Simulation summary

Within r2SCAN on HSE06 geometries, an In vacancy in zincblende InP [F-43m] (charge 0, spin 1/2, about Cs symmetry) (remark: a lower, rearranged state exists; the state is in doubt) is found to have a net spin on all the In atoms of 0.61 electrons and a net spin on all the P atoms of 0.39 electrons.

Within r2SCAN-D4//ωB97X-D3(BJ), F⁻ production by DEA to gas-phase GeFBr3 with GeBr3 as the neutral fragment (remark: not checked against measurements) is found to have a thermochemical threshold energy at 0 K of 1.56 eV.

Within DD-r2SCAN, substitutional Ba on the Hf site in monoclinic HfO2 (net spin 1 μB at charge -1 and 0 μB at charge -2) (remark: one charge is never the lowest (negative U); the host also self-traps holes; such values missed their lab check) is found to have a vertical emission energy if radiative (hole capture at charge -2) of 0.71 eV and a vertical photoionization energy (hole release from charge -1) of 3.71 eV.

Within r2SCAN, the I1 stacking fault on (0001) in InN [P6_3mc] (under 3% compressive strain along the plane's normal, counting the work against that constant stress, repeated every 47 Å) (remark: not checked against measurements) is found to have a calculated band gap without the fault of 0.210 eV.

the unimolecular decomposition of the isolated As(OH)3 cation to As(OH)2 + OH⁺ was studied in ωB97M-V//ωB97X-D3(BJ) (remark: not checked against measurements), where its dissociation energy at 0 K equals 7.06 eV.

Within rev-vdW-DF2, CO2(ads) on Si-terminated MoSi2(112), tetragonal phase (remark: this method missed its lab check) is found to have an adsorption energy (negative if bound) of -0.85 eV and a formation energy (against H2O(g), CH4(g) and H2(g)) of 1.13 eV.

an isolated pair of neutral N and Co atoms (lowest electronic state found, the interaction energy over the bare nuclei's repulsion) was studied in scalar-relativistic r2SCAN (remark: not checked against measurements), where its screening function (0.4 Å apart) equals 0.112, its screening function (0.45 Å apart) equals 0.0905 and its screening function (0.5 Å apart) equals 0.0710.

Within LAK + Landauer transport, the fcc Cu(111) / 4 atomic planes of CsCl-type NiAl(110) / fcc Cu(111) junction (listed from the bottom up, matched at 16:8:16 surface cells, strained by up to 3.3%, each crystal's close-packed rows turned from the last one's by 10° then 10°, the two leads aligned) (remark: the same calculation in r2SCAN missed its lab check on sharp joins of pure metals; an idealized interface) is found to have a specific resistance of 0.521 fΩ m², a mean electron reflection probability of 36.7 % and a Landauer conductance per area of 0.7046 ×10¹⁵ S/m².